DFT results

Task: estimate the rev-vdW-DF2 result for the band of the Ge-Cl stretch of Cl bonded to Ge (4 modes per cell) on Cl-saturated Si₀.₅Ge₀.₅(100)-(2×1) with one Cl per dimerized surface atom (1.2 nm² cell) (remark: not checked against measurements; one random arrangement of the alloy).
Answer: infrared intensity (per cell, field normal to the surface) 20 km/mol